Simulation summary

compound; system; theory; remark; log10 of the equilibrium fractional coverage by the intact molecule, ignoring reactions (250 °C)
amorphous HfO2 with 6.7 OH per nm²; "tricarbonyl(trimethylenemethane)ruthenium adsorbed on a full inhibitor layer of aniline (bound by aniline + OH* → C6H6N* + H2O; 4.2 per nm²), less one molecule per cell,, 1.19 nm² cell, gas at 10 Pa"; transition-state theory on HSE06-D3(BJ)//r2SCAN+rVV10; "not checked against measurements; one patch of a glass that a learned potential made; with estimated vibrations"; -9.3
OH-terminated amorphous SiO₂ (4.1 OH nm⁻²); "tetrakis(ethylmethylamido)hafnium adsorbed on a full inhibitor layer of (dimethylamino)trimethylsilane (bound by SiMe3(NMe2) + H* → SiC3H9* + C2H7N; 2.8 per nm²), less one molecule per cell,, 1.45 nm² surface unit cell, gas-phase pressure of 10 Pa"; transition-state theory on optB88-vdW//r2SCAN+rVV10; "not checked against measurements; one patch of a glass that a learned potential made; the slab has a lower form; with estimated vibrations"; -6.0